## tetragonal AuCsI$_{3}$ perovskite
an independent-particle absorption spectrum (r²SCAN+rVV10, shifted to HSE06's gap) results
remark: on HSE06's gap
589 nm birefringence: 1.470
589 nm refractive index: 1.40

## ordered LuOI$_{0.5}$Br$_{0.5}$ (space group R$\bar{3}$m, #166)
r²SCAN results
splitting between the top two valence bands at the VBM: 0.00 eV
smallest splitting between the lowest and next conduction bands near the conduction band minimum: 0.00 eV
smallest energy separation to the next band among states near the valence band maximum: 0.00 eV
avg. in-plane m$_{h}$* from r2SCAN: 0.62 m_0

## CuK$_{2}$Sb (space group Cmcm, #63)
r²SCAN+rVV10 results
effective mass of electrons: 0.44 m_0

## Al$_{2}$CO (space group Pna2$_{1}$, #33)
r²SCAN results
highest hole effective mass in any crystal direction: 2.08 m_0
splitting between the top two valence bands at the VBM: 0.00 eV
smallest splitting between the lowest and next conduction bands near the conduction band minimum: 1.32 eV
smallest energy separation to the next band among states near the valence band maximum: 0.00 eV